Computed values

With PBE, we obtain for a (11$\bar{2}$0)-oriented lonsdaleite Ge surface (12.0 Å slab, dangling bonds saturated with H) (remark: doubtful: it includes the strain energy of another functional's geometry) an excess energy per unit surface area vs. the bulk and free H$_{2}$ molecules of 0.334 J/m2.
Calculations on the (001) surface of Si (Ia-3) (13.3 Å film, hydrogen-capped) with r2SCAN yield an excess energy per unit surface area vs. the bulk and free H$_{2}$ molecules of 0.033 J/m2.
Calculations on a (110)-oriented zinc-blende Si$_{0.5}$Ge$_{0.5}$ surface (7.9 Å slab, dangling bonds saturated with H) with PBE yield an excess energy per unit surface area vs. the bulk and free H$_{2}$ molecules of 0.218 J/m2.
Calculations on the (110) surface of SiSn (F-43m) (12.7 Å film, hydrogen-capped) with PBE (remark: doubtful: it includes the strain energy of another functional's geometry) yield an excess energy per unit surface area vs. the bulk and free H$_{2}$ molecules of 0.295 J/m2.
With rev-vdW-DF2, we obtain for a (10$\bar{1}$0)-oriented 4H-SiC surface (P6$_{3}$mc) (10.7 Å slab, dangling bonds saturated with H) (remark: doubtful: it includes the strain energy of another functional's geometry) an excess energy per unit surface area vs. the bulk and free H$_{2}$ molecules of 0.231 J/m2.
With WC, we obtain for a (010)-oriented orthorhombic SnSi$_{2}$ surface (Imm2) (6.2 Å slab, dangling bonds saturated with H) (remark: doubtful: it includes the strain energy of another functional's geometry) an excess energy per unit surface area vs. the bulk and free H$_{2}$ molecules of 0.228 J/m2.
With PBEsol, we obtain for the (11-20) surface of GeSi3 (R3m) (7.8 Å film, hydrogen-capped) (remark: doubtful: it includes the strain energy of another functional's geometry) an excess energy per unit surface area vs. the bulk and free H$_{2}$ molecules of 0.206 J/m2.
Calculations on a (110)-oriented alpha-Sn surface (9.2 Å slab, dangling bonds saturated with H) with PET-OMAD-S (machine-learned potential) yield an excess energy per unit surface area vs. the bulk and free H$_{2}$ molecules of 0.497 J/m2.
Calculations on a (010)-oriented orthorhombic SnSi$_{2}$Ge$_{3}$ surface (Imm2) (12.0 Å slab, dangling bonds saturated with H) with SCAN (remark: doubtful: it includes the strain energy of another functional's geometry) yield an excess energy per unit surface area vs. the bulk and free H$_{2}$ molecules of 0.255 J/m2.
With WC, we obtain for a (110)-oriented monoclinic ordered Ge$_{0.75}$Sn$_{0.25}$ surface (C2/m) (11.9 Å slab, dangling bonds saturated with H) (remark: doubtful: it includes the strain energy of another functional's geometry) an excess energy per unit surface area vs. the bulk and free H$_{2}$ molecules of 0.285 J/m2.
Calculations on the (100) surface of Si3GeSn2 (Imm2) (8.3 Å film, hydrogen-capped) with RPBE (remark: doubtful: it includes the strain energy of another functional's geometry) yield an excess energy per unit surface area vs. the bulk and free H$_{2}$ molecules of 0.208 J/m2.
With PBE, we obtain for a (110)-oriented zinc-blende Sn$_{0.5}$Ge$_{0.5}$ surface (6.5 Å slab, dangling bonds saturated with H) (remark: doubtful: it includes the strain energy of another functional's geometry) an excess energy per unit surface area vs. the bulk and free H$_{2}$ molecules of 0.327 J/m2.
Calculations on a (111) slab of cubic diamond (C) (6.2 Å slab, dangling bonds saturated with H) with AM05 (remark: doubtful: it includes the strain energy of another functional's geometry) yield an excess energy per unit surface area vs. the bulk and free H$_{2}$ molecules of -0.770 J/m2.
With PBEsol, we obtain for a (11$\bar{2}$0)-oriented trigonal Si$_{3}$Ge$_{2}$Sn surface (P3m1) (8.1 Å slab, dangling bonds saturated with H) an excess energy per unit surface area vs. the bulk and free H$_{2}$ molecules of 0.197 J/m2.
With PET-OMAD-S (machine-learned potential), we obtain for a (11$\bar{2}$0)-oriented rhombohedral ordered Si$_{0.5}$Ge$_{0.25}$Sn$_{0.25}$ surface (R3m) (4.1 Å slab, dangling bonds saturated with H) an excess energy per unit surface area vs. the bulk and free H$_{2}$ molecules of 0.211 J/m2.
Calculations on a (001)-oriented monoclinic GeSi$_{2}$ surface (C2/m) (22.5 Å slab, dangling bonds saturated with H) with LDA (remark: doubtful: it includes the strain energy of another functional's geometry) yield an excess energy per unit surface area vs. the bulk and free H$_{2}$ molecules of 0.119 J/m2.